At the LDA level, a sheet of MoS2 (under +1.2% of biaxial strain in its plane) shows an IP of 6.14 eV.

At the PBE level, the (0001) surface of ilmenite CdSnO3 [R-3] (5.0 Å film) shows an IP of 6.06 eV.

According to HSE06, the (110) surface plane of zinc-blende InSb [#216] (6.9 Å thick film) has an IP of 4.92 eV. As measured, it has an ionisation energy of 4.77 eV (single crystal, (110) face, photoelectric threshold).

At the PBE level, the (0001) surface plane of low quartz (SiO2) (7.4 Å thick film) shows an IP of 8.42 eV. Experimentally, SiO2 (amorphous) has an ionisation energy of 9.4 eV.

According to LAK, the (11-20) surface of SnSi3 [P3m1] (4.0 Å film, hydrogen-capped) has an IP of 5.73 eV.

According to r2SCAN, the (111) surface plane of diamond (C) (10.3 Å film with H-terminated surfaces) has an IP of 3.65 eV.

According to PBEsol, an atomically thin sheet of ordered Sn0.5Ge0.5Se [#11] (N = 2 layers) has an IP of 4.80 eV.

According to PBE, the (010) surface plane of ordered MgSe0.25Te0.75 [#8] (4.5 Å thick film) has an IP of 5.99 eV.

According to PBE, the (010) surface plane of Ge2N2O [#36] (5.8 Å thick film) has an IP of 6.40 eV.

According to r2SCAN, the (110) surface of AlN [F-43m] (10.8 Å film) has an IP of 5.75 eV. In experiments on AlN (P63mc), the ionisation energy is 9.5 eV (air-exposed epitaxial film, unchanged after sputter and anneal, synchrotron ARUPS).

At the PBE level, the (11-20) surface plane of Ga2S3 (gallium sulfide) [#148] (12.4 Å thick film) (remark: doubtful: the cells may differ in a second way, such as a distortion that only some of them made, so their differences needn't come from the stated change) shows an IP of 6.37 eV.

At the LDA level, the (100) surface plane of HfO2 (hafnium oxide) [#137] (9.0 Å thick film) shows an IP of 5.34 eV.

According to PBE+U, a sheet of SnGeCr2Te6 (remark: doubtful) has an IP of 4.57 eV.

According to PBE+rVV10L, an atomically thin sheet of WSeTe [#164] (N = 3 layers) (remark: doubtful) has an IP of 4.19 eV.

At the PBEsol level, the (10-10) surface plane of LuF3 (lutetium fluoride) [#164] (13.4 Å thick film) shows an IP of 8.75 eV.

At the PBE level, a (11-20)-oriented slab of Cs2O (cesium oxide) (thickness ~8 Å, K replacing the outermost Cs atoms) shows an IP of 1.87 eV.

According to PBE, the (010) surface of GeSiO4 [P21212] (9.4 Å film) has an IP of 7.39 eV.

According to PBE, the (11-20) surface plane of ordered In0.5Ga0.5As [#156] (4.2 Å thick film) has an IP of 5.40 eV.

According to r2SCAN, an atomically thin sheet of InI (indium iodide) [#63] (N = 2 layers) has an IP of 4.90 eV.

According to LDA, the (110) surface plane of zinc-blende BAs (15.3 Å thick film) has an IP of 5.25 eV.

At the r2SCAN+rVV10 level, an atomically thin sheet of Ge2SiP3 [#8] (1 ML) shows an IP of 5.91 eV.

At the HSE06@PBE level, the (100) surface plane of Mg3SSe2 [#119] (6.2 Å thick film) shows an IP of 6.53 eV.

According to LDA, the (11-20) surface plane of Ga2AlAs3 (gallium aluminum arsenide) [#156] (8.0 Å thick film) has an IP of 5.15 eV.

According to r2SCAN+D3(BJ), an atomically thin sheet of InTe (indium telluride) [#160] (1 ML) has an IP of 5.72 eV.

At the PBEsol level, a sheet of SnGeSe4 shows an IP of 5.73 eV.

According to rVV10, the (110) surface plane of YSc2In2N5 (yttrium scandium indium nitride) [#12] (9.4 Å thick film) has an IP of 4.22 eV.

At the PBE+D3(BJ) level, the (11-20) surface plane of ordered AlP0.5As0.5 [#160] (9.9 Å thick film) shows an IP of 5.48 eV.

At the HSE06@PBE level, the (11-20) surface of LaY2LuO6 [P3m1] (7.4 Å film) shows an IP of 5.52 eV.

According to PBE, the (010) surface plane of SnPb2S2Se [#8] (4.3 Å thick film) has an IP of 4.65 eV.

According to PBEsol, an atomically thin sheet of InGa2Te3 (indium gallium telluride) has an IP of 5.39 eV.

According to r2SCAN, the (010) surface plane of Sn2Ge3SeTe4 [#8] (6.3 Å thick film) (remark: doubtful: the k-mesh, or the interpolation on it, may be too coarse) has an IP of 4.71 eV.

At the HSE06@PBE level, the (100) surface plane of PbLi2GeS4 [#121] (9.7 Å thick film) shows an IP of 6.76 eV.